Computed values

Q: What does HSE06 on r²SCAN geometries give for an O atom (bonded to 2 In and 1 Ga; 3.12 Å from the defect) at interstitial H (charge -1; as a hydroxyl; nearest metals Ga at 2.5 Å, In at 2.5 Å, In at 2.7 Å, In at 2.7 Å and In at 2.8 Å) in amorphous In-Ga oxide (In:Ga = 1:1) (remark: such values missed their lab check; a learned potential made the glass; it may ionize in a larger cell; metals trap two of the electrons, and in HSE06 such forms are almost never as stable as charge +1; includes a lasting rearrangement of the glass)?
A: The quadrupole coupling C_Q of ¹⁷O is 5.46 MHz.

Task: estimate the hybrid DFT (HSE06) result for Ga_{Si}–Fe_{i} in Si (total spin moment of 4 μB in the +1 charge state and 3 μB in the 0 charge state) (remark: such energies were too low in their lab check).
Answer: vertical emission energy if radiative (electron capture at charge +1) 0.82 eV, vertical photoionization energy (electron release from charge 0) 0.98 eV, vertical emission energy if radiative (hole capture at charge 0) 0.16 eV and vertical photoionization energy (hole release from charge +1) 0.32 eV

Task: estimate the binary-encounter-Bethe (BEB) theory on G0W0 levels//ωB97X-D3(BJ) result for gaseous InMe(NH2)2 (name: diamido(methyl)indium) (remark: this method missed its lab check).
Answer: peak total electron-impact ionization cross section 13.7 Å²

Task: estimate the G0W0@ωB97X-D3(BJ)//ωB97X-D3(BJ) result for gaseous WCl3(NH2) (name: amidotrichlorotungsten) (remark: not checked against measurements).
Answer: binding energy of occupied level 1 (counted from the highest, with levels of like energy grouped) 7.7 eV, binding energy of occupied level 2 (counted from the highest, with levels of like energy grouped) 8.3 eV, binding energy of occupied level 3 (counted from the highest, with levels of like energy grouped) 11.0 eV, binding energy of occupied level 4 (counted from the highest, with levels of like energy grouped) 11.1 eV, binding energy of occupied level 5 (counted from the highest, with levels of like energy grouped) 11.4 eV and binding energy of occupied level 6 (counted from the highest, with levels of like energy grouped) 11.7 eV

Q: What does hybrid DFT (HSE06) give for the H-decorated C_O defect in the near-interface region of a-Al2O3 on bixbyite In2O3(001) (in the amorphous Al2O3, 0.4 Å away from interface 1) (remark: one site in one model; one charge is only metastable; the passivant doesn't stay bonded at the defect; the defect moves or rebonds away from this site; includes a wider rearrangement of the stack; an unsure charge correction; this method missed its lab check)?
A: The transition level above valence band of bixbyite In2O3 (+5/+4) is 4.16 eV.

Q: What does r²SCAN+rVV10 with HSE06 band edges + a hydrogenic model with r²SCAN's band mass give for Li_{In} in InSb (indium antimonide) (dopant-favourable growth limit, (Δμ_Li, Δμ_In) = (-0.98, -0.41) eV with respect to the elements) (remark: an unsure finite-size correction; not checked against measurements)?
A: The formation energy with Fermi level at valence band top (charge 0) is 1.72 eV and the formation energy with Fermi level at valence band top (charge -1) is 1.74 eV.

Q: What does PBEsol on r²SCAN+rVV10 geometries give for a (110) superlattice of rock-salt MgO and ZnO (2 and 1 cation planes in turn, stress-free, space group Immm, pseudocubic axes a ≤ b) (remark: this method missed its lab check)?
A: The optical permittivity along a is 3.73, the optical permittivity along b is 3.73 and the optical permittivity along c is 3.86.

Q: What does DFT-LDA give for monoclinic (P21/c) Hf0.75Zr0.25O2 with Mg on 6.25% of the cation sites and compensating vacancies on 3.12% of the O sites (stress-free, one quasi-random Hf23Zr7Mg2O62 cell)?
A: The mean static permittivity (at fixed strain) is 17.1, the lowest principal static permittivity (at fixed strain) is 14.7, the middle principal static permittivity (at fixed strain) is 17.7 and the highest principal static permittivity (at fixed strain) is 18.8.

Task: estimate the HSE06 on r²SCAN geometries result for an O atom (bonded to 4 In; 3.34 Å from the defect) at interstitial H (charge -1; as a hydroxyl; nearest metals Zn at 2.5 Å, In at 2.7 Å, In at 2.9 Å, In at 2.9 Å and In at 3.1 Å) in indium zinc oxide (amorphous, 5 In per 1 Zn) (remark: such values missed their lab check; a learned potential made the glass; it may ionize in a larger cell; metals trap two of the electrons, and in HSE06 such forms are almost never as stable as charge +1; includes a lasting rearrangement of the glass).
Answer: quadrupole coupling C_Q of ¹⁷O 1.78 MHz

Q: What does DFT (r2SCAN) give for an In atom (bonded to 5 O; 2.80 Å from the defect) at an O vacancy with one H 2.1 Å away (charge -1; as H on metal; the missing O was bonded to 2 In and 1 Ga; the metals nearest to the vacant site are Ga at 1.5 Å, In at 1.7 Å, In at 2.3 Å, Ga at 3.8 Å and In at 3.9 Å) in amorphous In-Ga-Zn-O (In:Ga:Zn = 2:1:1) (remark: not checked against measurements; a learned potential made the glass; metals trap two of the electrons, and in HSE06 such forms are almost never as stable as charge +1; without the cell's charged background, about 0.2 eV higher per unit of positive charge; with the core hole its sign may differ)?
A: The initial-state In 1s binding-energy shift (relative to its element's mean in the defect-free film) is 0.11 eV and the initial-state In 1s binding-energy shift (relative to the same atom without the defect) is 0.11 eV.

Q: What does HSE06-D3//r²SCAN+rVV10 give for GaMe3 adsorbed on fluorinated α-Al2O3(0001), with 5.1 terminal F and 5.1 bridging F per nm² (undissociated, 0.73 molecules/nm²) (remark: not checked against measurements; partly dissociated, with a bond stretched by over 18%; at best metastable, as a reacted form is lower in r2SCAN+rVV10; a bond of the surface opens)?
A: The adsorption energy (negative if bound) is -1.02 eV.

Q: What does r²SCAN+rVV10//rev-vdW-DF2 give for cyclo[C(CHCHO)CHCHCHCH]_ad + O_ad → cyclo[C(CHCO)CHCHCHCH]_ad + OH_ad on the (100) surface of Rh (remark: the same calculation in rev-vdW-DF2 missed its lab check)?
A: The activation barrier from the separately adsorbed reactants is 1.19 eV.